BaPbV$_{2}$Se$_{6}$ (P-6m2) was studied in GGA-PBE (remark: doubtful: the cell and its end members may not have kept one structure), where its excess enthalpy over a mechanical mixture of P63/mmc BaVSe$_{3}$ and P63/mmc PbVSe$_{3}$ equals 2.435 meV per atom.